DFT results

With SevenNet-0 (machine-learned potential), we obtain for CdIn4P4Se in R3m a lowest optical phonon frequency at Γ (imaginary shown as negative) of 30.67 cm-1.
Calculations on Ta2CrIr in P4/mmm (at 16 GPa) with HSEsol yield a lowest optical phonon frequency at Γ (imaginary shown as negative) of 122.7 cm-1.
Calculations on BaCdAsH in P4/nmm with DFT (PBEsol) yield a lowest optical phonon frequency at Γ (imaginary shown as negative) of 65.02 cm-1.
Calculations on niobium nitride (Nb4N5) in I4/m (+1.5% uniaxial strain along [100], other dimensions held) with DFT (PBEsol) yield a lowest optical phonon frequency at Γ (imaginary shown as negative) of 126.1 cm-1.
Calculations on ordered Hg0.4Zn0.6S in R3m (+2% uniaxial strain along [11-20], other dimensions held) with HSE06 hybrid DFT yield a lowest optical phonon frequency at Γ (imaginary shown as negative) of 25.70 cm-1.
Calculations on the Au-Ag compound AuAg2 in C2/m (-1.5% biaxial strain in the (001) plane) with EAM (force field) yield a lowest optical phonon frequency at Γ (imaginary shown as negative) of 60.87 cm-1.
With DFT (PBEsol), we obtain for cerium palladium arsenide (CePdAs) in P6_3/mmc a lowest optical phonon frequency at Γ (imaginary shown as negative) of 10.76 cm-1.
With DFT (PBEsol), we obtain for the Mg-Sc-Pt-Au compound MgScPtAu in F-43m a lowest optical phonon frequency at Γ (imaginary shown as negative) of 69.33 cm-1, an e-ph coupling constant of 0.465 and an electron mean free path at 300 K of 7.338 nm.